formula	system	functional	remark	energy of formation from CH4(g), HI(g) and H2(g) [eV]
CH3CHI adsorbed on Cl-precovered Ir(111) with 7.8 Cl atoms per nm²	1.03 nm² cell	RPBE//rev-vdW-DF2	the same calculation in rev-vdW-DF2 missed its lab check on clean surfaces; the search may have missed a lower arrangement of the layer	3.66